First-principles data

| compound | space group | system | functional | remark | result |
|---|---|---|---|---|---|
| Zn2SnSe4 | #82 | fluorine on the selenium site | HSE06 | further charges may be stable | transition level (+1/-1) above Ev 1.14 eV; transition level (+1/-1) below Ec 0.63 eV |
| Ag2CdSiSe3S | #8 | missing selenium atom, site 2a at 0.67 0 0.24 | DD-RSH-CAM | - | transition level (+2/0) above Ev 0.68 eV; transition level (+2/0) below Ec 1.24 eV; acceptor level (0/-1) above Ev 1.52 eV; acceptor level (0/-1) below Ec 0.39 eV; double acceptor level (-1/-2) above Ev 1.81 eV; double acceptor level (-1/-2) below Ec 0.10 eV |
| Sb2S3 | #2 | aluminum on the antimony site | HSE06 | further charges may be stable | acceptor level (0/-1) above Ev 1.56 eV; acceptor level (0/-1) below Ec 0.88 eV; double acceptor level (-1/-2) above Ev 2.42 eV; double acceptor level (-1/-2) below Ec 0.02 eV |
| SiAsTe3 | #148 | missing arsenic atom | r2SCAN+rVV10 with HSE06 band edges | From another starting structure this defect rearranged the whole cell, so a lower form exists, its energies are upper limits, and its levels may be wrong | acceptor level (0/-1) above Ev 0.01 eV; acceptor level (0/-1) below Ec 1.02 eV; double acceptor level (-1/-2) above Ev 0.02 eV; double acceptor level (-1/-2) below Ec 1.01 eV; triple acceptor level (-2/-3) above Ev 0.04 eV; triple acceptor level (-2/-3) below Ec 0.98 eV |
| baddeleyite (ZrO2) | - | nitrogen on the oxygen site neighboring carbon on the oxygen site | PBE0 | C_O–N_O(+7) may not be converged; a level of C_O–N_O may be missing | transition level (+7/+5) above Ev 0.82 eV |
| Zn3BeO4 | #31 | missing zinc atom, site 2a at 0 0.15 0 | r2SCAN with HSE06 band edges | - | double acceptor level (-1/-2) above Ev 1.67 eV; double acceptor level (-1/-2) below Ec 1.81 eV |
| cubic BaSnO3 | Pm-3m | La on Ba's site | r2SCAN with HSE06 band edges | further charges may be stable; Its formation energy is below zero at every Fermi level, so either the crystal takes up this defect in bulk, or a competing phase that would limit it isn't listed | donor level (+1/0) above Ev 2.50 eV; donor level (+1/0) below Ec 0.01 eV |
| α-BaCu2Se2 | - | fluorine on the selenium site, site 4c at 0.34 0.25 0.46 | r2SCAN with HSE06 band edges | - | transition level (+1/-1) above Ev 1.31 eV; transition level (+1/-1) below Ec 0.37 eV |